First-principles data

TiZr3S4Se4 (P3m1, trigonal), +1% strain applied along the [1-100] axis by HSE06+D3 → calculated direct band gap 1.048 eV, E_strain 0.800 meV atom⁻¹, uniaxial stress (tension positive) 1.188 GPa
molybdenum disulfide (MoS2) (P-6m2, hexagonal) by rev-vdW-DF2 → calculated direct band gap 1.724 eV
beta-silver gallium oxide by B1WC → calculated direct band gap 1.654 eV, median of the energy distribution of optical transitions 8.470 eV; vs experiment: band gap 2.18 eV (β, cristobalite structure)
PbSnTe2 (P4/mmm, tetragonal) by TPSS → calculated direct band gap 0.152 eV
Ti2P2O9 (P2_1/c, monoclinic), +1.6% strain applied along the [010] axis by DD-RSH-CAM → calculated direct band gap 7.362 eV
C10H16N2O8Pd (P1, triclinic), at a pressure of 1.5 GPa by evGW0@PBEsol → calculated direct band gap 5.629 eV
Sr2TeSe2 (I4/mmm), at 2 GPa by HSE06 → calculated direct band gap 2.322 eV, directionally averaged hole effective mass (harmonic mean) 0.523 m0
Pb2BiInS5 (Cmc2_1, orthorhombic), at the lattice parameters of Ba2BiInS5 by optB88-vdW → calculated direct band gap 1.561 eV
B2PSb (Pmc2_1, orthorhombic) by r2SCAN+rVV10 → calculated direct band gap 0.657 eV
scheelite-type calcium tungstate, biaxially strained by +3% in the (100) plane by DD-PBE0 → calculated direct band gap 6.397 eV
LaSeH (P-6m2, hexagonal), at the lattice parameters of LuSeH by r2SCAN → calculated direct band gap 2.352 eV
In4TeSeS2 (P1, triclinic) by r2SCAN+D3(BJ) → calculated direct band gap 1.042 eV
RaPdCl6 (R-3m, rhombohedral) by r2SCAN → calculated direct band gap 0.947 eV
lead zirconate (PbZrO3) (Amm2, orthorhombic), -0.75% strain applied along the [001] axis by HSE06 → calculated direct band gap 3.985 eV, directionally averaged hole effective mass (harmonic mean) 0.564 m0, E_strain 0.373 meV atom⁻¹, uniaxial stress (tension positive) -1.102 GPa
C20H14N2S6 (P2_1/c, monoclinic), at a pressure of 1.5 GPa by PBEsol+D3(BJ) → calculated direct band gap 0.670 eV
Bi2Sb2STe5 (R3m), +2% uniaxial strain along [11-20] by rSCAN → calculated direct band gap 0.526 eV